BN (boron nitride) (F-43m), Vac_B center, charge -2, spin 1/2, about C3v symmetry, nucleus: B with 4 N at 1.56 Å, 3.83 Å from the atom with the most spin, mean of 3 alike
functional: PBEsol on HSE06 geometries
remark: not a gapped ground state in this method
isotropic ¹¹B hyperfine coupling a: 1.44 MHz
axial ¹¹B hyperfine coupling b (A∥ = a + 2b): 0.64 MHz
quadrupole coupling eQVzz/h of ¹¹B: 0.10 MHz
net spin on the atom (in its Voronoi cell): 0.003 electrons